Calculated properties

| formula | symmetry | case | method | remark | surface energy [J m⁻²] |
|---|---|---|---|---|---|
| orthorhombic MgGa2GeN4 | Pmn21 | (120) slab | r2SCAN+rVV10 | - | 2.1 |
| hexagonal Y-Zn-Al compound YZnAl | P63/mmc | (0001) slab | r2SCAN | - | 1.3 |
| orthorhombic BaP10 (barium phosphide) | Cmc21 | (021) slab | r2SCAN | may be polar | 0.4 |
| monoclinic HfZr2O (hafnium zirconium oxide) | C2/c | (31-2) slab | LDA | - | 2.0 |
| monoclinic CrGa15Bi8P8 (chromium gallium bismuth phosphide) | C2 | (201) slab | r2SCAN+rVV10 | - | 0.7 |
| triclinic Mg8Hg3ZnS12 (magnesium mercury zinc sulfide) | P1 | (001) slab | r2SCAN | - | 0.5 |
| tetragonal Y-In compound Y2In3 | P4/mbm | (301) slab | r2SCAN | - | 1.0 |
| CoSi15N32 | R-3 | (0001) surface | r2SCAN | - | 4.0 |